DFT results

* tetragonal manganese aluminum [#123], -2.25% uniaxial strain along [001]: GGA-PBEsol net magnetization 1.13 μB/atom
* cubic YRu [#221]: PET-OMAD-S (machine-learned potential) (remark: without LO-TO splitting) highest optical phonon frequency at Γ 165 cm⁻¹
* tetragonal NbVPt₆ [#123]: GGA-PBEsol formation energy from the elements -0.51 eV atom⁻¹
* rhombohedral LaInAl₂O₆ [#155]: SevenNet-l3i5 (machine-learned potential) lowest zone-center optical phonon frequency (negative if imaginary) -118.9 cm⁻¹